formula  space group  method  result
TlCrMo2O8  Pnma  r²SCAN+U  mean Bader basin volume V_Bader of Tl 29.7 Å³; mean Bader basin volume V_Bader of Cr 7.6 Å³; mean Bader basin volume V_Bader of Mo 10.8 Å³; mean Bader basin volume V_Bader of O 15.6 Å³
Ti2Cu2Zn  I4/mmm  DFT-r2SCAN  cell volume per atom 14.1 Å^3/atom